Within DFT-LDA, ScRhFeCd (F-43m) is found to have a bulk modulus K of 154 GPa.
Within DFT (PBEsol), BeZn4S3Te2 (R3m) is found to have a bulk modulus K of 65 GPa.
Within PET-MAD-S 1.6 (machine-learned potential), TaNi5 (F-43m) (-2.4% strain applied along the [111] axis) is found to have a ΔE vs. the undeformed cell of 6.875 meV atom⁻¹ and a σ_uniaxial (tensile > 0) of -7.989 GPa.
Within hybrid DFT (HSE06), Mg2Hg5Te7 (R3m) (remark: doubtful: it includes the strain energy of another functional's geometry) is found to have a ΔHf of -0.5 eV atom⁻¹.
F (R-3m) was studied in B3LYP, where its theoretical direct band gap equals 6.056 eV.
CsRb3Br3I (Amm2) was studied in r2SCAN+D3(BJ)-ATM, where its average electronic part of the relative permittivity equals 2.480 and its long-wavelength index of refraction (isotropic average) equals 1.575.
TaTiGe2Si2 (C2) (constrained to the ZrTiGe2Si2 lattice) was studied in DFT (PBEsol), where its intrinsic resistivity at 300 K equals 21 μΩ-cm.
Within r2SCAN+D3(BJ), As4Se3 (R-3m) (remark: without LO-TO splitting) is found to have an ω_max(Γ) of 277 1/cm.